DFT results

HSE06 gives a (100) slab of AgAuPdY in I-4m2, #119 (4.2-Å-thick slab) a calculated electronic band gap of 0.00 eV.

HSE06 predicts that a (100) slab of MgCaSb2 in Pmmn, #59 (6.5-Å-thick slab) has a calculated electronic band gap of 0.00 eV.

optB88-vdW gives TiGa3O6 in R3 a calculated electronic band gap of 0.00 eV.

vdW-DF3-opt2 predicts that CoSc2As in Amm2, #38 has a calculated electronic band gap of 0.00 eV.